Compound  Symmetry  System  Theory  Result
Ni3Pd3Sn2  Pmm2  -  GGA-PBEsol  density 10.71 g/cm³; mean distance to the nearest neighbour 2.627 Å; lattice constant a 4.415 Å; lattice constant b 5.564 Å; lattice constant c 4.626 Å; mean distance from the Pd site to its 12 nearest neighbours 2.730 Å
K2AgCoF6  Fm-3m  ε_biax = +1% in the (001) plane  GGA-PBE  density 3.756 g/cm³
CuZnO2  P21/m  -  rVV10  density 5.778 g/cm³; mean distance to the nearest neighbour 1.951 Å; lattice constant a 3.536 Å; lattice constant b 4.029 Å; lattice constant c 6.513 Å; β of the conventional cell 94.36 °
ZnSn5O6  P4mm  -  rev-vdW-DF2  density 5.882 g/cm³; mean distance to the nearest neighbour 2.186 Å; lattice constant a 3.863 Å; lattice constant c 14.28 Å; mean distance from the Zn site to its 4 nearest neighbours 2.003 Å